Simulation summary

formula  space group  case  method  remark  result  measured
ordered Mg0.75Zn0.25Se  P-43m  -  HSE  -  computed bandgap energy 3.26 eV  -
NaLi23Mn4Cl32  C2/m  -  r²SCAN+U  the magnetic order is undecided  maximum on-site magnetic moment 4.48 Bohr magnetons; saturation magnetic polarisation Js 0.00 T; energy advantage of parallel spin alignment over the best alternative arrangement -1 meV per magnetic atom  -
Mg(IO3)2  P2_1  -  r²SCAN  -  E_form -1.02 eV/atom  -
AgScSe2  P-3m1  -  r²SCAN+rVV10  -  theoretical density 6.02 g/cc; signed distance to the hull of all other phases (positive above) -4 meV/atom; energy of cohesion 4.48 eV/atom  AgScSe2 (orthorhombic, AgErSe2 type, P212121): density 5.33 g/cm³ (X-ray density)
Ni3Pt4Sn  I4/mmm  (001)-oriented surface  RPBE  -  ΔE_ads of undissociated H2 at the RPBE level -0.09 eV  -
ordered CdSe0.25S0.75  Pmn2_1  silver dopant on a cadmium site (Ag_Cd)  r²SCAN+rVV10, against HSE06's band edges  -  acceptor CTL w.r.t. VBM 0.83 eV; distance of the deepest charge transition level from the closer band edge 0.83 eV  -
LiMnSi2O6  C2/c  -  r²SCAN+U  -  theoretical density 3.39 g/cc; signed distance to the hull of all other phases (positive above) 23 meV/atom  -
CsK4Bi4  C2/m  (001)-oriented surface  r²SCAN+rVV10  -  surface formation energy 0.25 J/m²  -
CdAsP  Pna21  -  r²SCAN+rVV10  -  V/N 24.9 Å³/atom  -
Ga3AlP4  I-42m  start: r²SCAN  GW (G0W0 from r²SCAN)  -  computed bandgap energy 2.47 eV  -
Zn15Hf16WO48  P1  -  r²SCAN  -  bulk elastic modulus 195 GPa  -
Fe2GaO6  P321  -  r²SCAN  -  E_form -1.38 eV/atom  -
Ti3AlN  P4/mbm  no spin  r²SCAN  -  V/N 13.9 Å³/atom  -
spinel ZnIn2O4  Fd-3m  -  HSEsol  -  V/N 12.4 Å³/atom  -
Pd6CuSn2  C2/m  hydrogen in an interstitial position (H_i)  r²SCAN  -  single-atom hydrogen binding energy in the host -0.04 eV; relaxation volume of one H interstitial 3.6 Å^3; ΔM_tot of the cell on adding one H atom 0.00 Bohr magnetons  -
Hf2Pd2In  P4/mbm  (210) surface  r²SCAN  -  surface formation energy 1.72 J/m²  -